We ran transition-state theory on HSE06-D3(BJ)//r2SCAN+rVV10 on the reaction N-H* + SiH3Me → N-SiH2Me* + H2 (first ligand exchange) on β-Si3N4(0001) terminated with 6.0 NH2 and 6.0 NH groups per nm² (A_cell = 1.50 nm²) (remark: r2SCAN+rVV10 missed its lab check on barriers) and found that its log10 of the first-order rate constant in s⁻¹ for barrier crossing from the adsorbed state at 300 °C is -0.3 and its log10 of the first-order rate constant in s⁻¹ for barrier crossing from the adsorbed state at 400 °C is 1.4. When the reaction CH3CH(CH3)OH* → CH3CH(CH2)OH* + H* on Mo(110) precovered with 8.0 Cl per nm² (1.12 nm² cell) is calculated with harmonic transition-state theory on rev-vdW-DF2 (remark: this method missed its lab check on clean surfaces' barriers; the layer rearranges into a higher form than its reference, and a lower one may exist; the barrier may be too high, as the path starts above the reactants' lowest state; may be too fast, as any rise to the separated fragments isn't counted), the log10 of the forward rate coefficient in s⁻¹ at 200 °C is -3.0, the log10 of the forward rate coefficient in s⁻¹ at 300 °C is -0.3 and the log10 of the forward rate coefficient in s⁻¹ at 400 °C is 1.6. We ran r2SCAN on interstitial N at the coincidence interface of Si-terminated NiSi2(111) with N-terminated TiN(111) (Γ = 1/0.88 atoms/nm², 7:12 interface supercell, twisted by 10.9°, TiN lattice strained -2.8% and -2.8%) (remark: not checked against measurements; an idealized interface, with no sites tried inside the TiN) and found that its segregation energy of the most favorable segregation site, with respect to an interstitial site in bulk NiSi2 (negative for binding) is -1.91 eV. When a C atom (in C6H14N; bonded to H, N and 2 C; one of 2 alike) of the adsorbed product of the step SiH3* → SiH2* + H* (earlier: SiH3(NiPr2) dissociates at its bond to NiPr2) on bare (100) face of TiN (adsorbed at a surface density of 0.86 × 10¹⁴ per cm²) is calculated with PBEsol ΔSCF on r2SCAN+rVV10 geometries (remark: its lab check passed, but had no case like this; the product may have lower forms; the hole is probably overscreened in this small cell), the EB(C 1s) (EF = 0, calibrated to one experimental line) is 286.21 eV. When the ligand transfer F* + HCOOH → HCOO* + HF, which hands HCOO to a top Sc atom (originally bonded to 5 F) on ScF3(100) at its fivefold site (1.62 nm² cell) is calculated with ωB97M-V//r2SCAN+rVV10 (remark: not checked against measurements), the adsorption energy before reaction (negative if bound) is -1.82 eV, the reaction energy with products still adsorbed, relative to the separated reactants is -1.48 eV and the ΔEr between separated reactants and separated products, surface in its lowest-lying structure found is -0.82 eV. We ran r2SCAN+rVV10 on a free-standing (001)-oriented anatase TiO2 film (I41/amd, 6 cation layers thick) (2×2 in-plane cell, uptake of 6 HF per face per 57 Å²) (remark: not checked against measurements) and found that its cation layer 1–2 spacing change vs. bulk (layer 1 at surface, avg. of both sides) is 2.1 %, its cation layer 2–3 spacing change vs. bulk (layer 1 at surface, avg. of both sides) is -0.5 % and its cation layer 3–4 spacing change vs. bulk (layer 1 at surface, avg. of both sides) is 0.2 %. We ran r2SCAN ΔSCF on a complex of a H interstitial defect and La on the Ca site in Ca1 F2 (space group Fm-3m) (charge 0, atom: Ca with 8 F at 2.34 to 2.42 Å, 2.7 Å from the defect) (remark: such values missed their lab check, which had only other elements) and found that its Ca 2p binding energy shift with respect to the pristine bulk is -0.17 eV, its initial-state term of ΔEB(Ca 2p) (defective minus perfect crystal) is 0.13 eV and its ΔEB(Ca 2p) due to final-state effects (vs. the pristine host) is -0.30 eV. We ran optB88-vdW//rev-vdW-DF2 on SiHCl3(ads) → SiCl3(ads) + H(ads) on iPr-amd-precovered (1.3 nm⁻²) Ni/Si-terminated NiSi(111) (1.54 nm² cell, iPr-amd: N,N'-diisopropylacetamidinate) (remark: the same calculation in rev-vdW-DF2 missed its lab check on clean surfaces' barriers; the layer rearranges into a higher form than its reference, and a lower one may exist) and found that its forward activation barrier from the adsorbed reactant is 0.59 eV and its ETS relative to the gas-phase reactant is -0.06 eV. We ran PBEsol on As substituting for Si at the coincidence interface of B20 CoSi(001) with Ti(0001) (one solute per 1.15 nm² of interface, lattice-matched at 6:15 surface cells with a 0° twist, mismatch strain of 3.4% and -0.5% taken up by Ti) (remark: not checked against measurements; an idealized interface, with no sites tried inside the Ti; the partner has distorted; a lower structure may exist; a lower, rearranged form isn't counted; the interface was relaxed in a higher electronic state) and found that its segregation energy at the most stable site, relative to a substitutional site in bulk CoSi (negative = favorable segregation) is -0.93 eV. When Al/Rh-terminated RhAl(110) with one Rh atom 4.3 Å below the surface replaced by H (H displaced to one side of the vacant site, energy includes forming the vacancy) is calculated with rev-vdW-DF2 (remark: this method missed its lab check on pure metals), the substitutional energy of H in place of Rh (H from ½ H2 gas, Rh to bulk Rh) is 2.70 eV. We ran HSE06 on a complex of antisite Si on the C sublattice and B on the C site in 4H-SiC (4H polytype, charge 0, spin 1/2, on the quasi-cubic site of C and the quasi-cubic site of C, about C1 symmetry, nucleus: C with 4 Si at 1.88 to 1.89 Å, 3.11 Å from the atom with the most spin) and found that its A(¹³C) principal value (smallest in magnitude) is 16.0 MHz, its intermediate-magnitude principal value of the ¹³C hyperfine tensor is 16.1 MHz, its principal ¹³C hyperfine coupling constant of largest magnitude is 32.3 MHz and its core-polarization correction to the ¹³C Fermi-contact hyperfine coupling is -5.57 MHz. We ran DD-PBE0 on HSE06 geometries on a complex of a Zr-site vacancy and P on the Si site in O4 Si1 Zr1 (space group I41/amd) (q = 0, S = 1/2, approximately C1 symmetry) (remark: this charge is never the stable one) and found that its net unpaired spin on all oxygen atoms combined is 1.01 electrons, its net unpaired spin on all phosphorus atoms combined is 0.00 electrons, its net unpaired spin on all silicon atoms combined is 0.00 electrons and its net unpaired spin on all zirconium atoms combined is -0.01 electrons.